According to vdW-DF-C09, BaCu2O3 (Cmmm) (+1% biaxial strain in the (001) plane, other dimensions held) has a N(E) within ~0.2 eV of EF of 0.306 states/eV per atom.
At the HSE level, GeCO4 (I-4, tetragonal) shows a calculated smallest direct gap of 7.517 eV and a median energy of optical excitations of 14.39 eV.
According to HSE, LiSbS2 (Pnma, orthorhombic) (at 3 gigapascals) has a calculated smallest direct gap of 2.448 eV and a median energy of optical excitations of 5.282 eV.
At the r2SCAN+rVV10 level, MoBr4 (C2/m) (+0.8% uniaxial strain along [001]) shows a distance from Br to its farthest first-shell neighbor of 2.652 Å.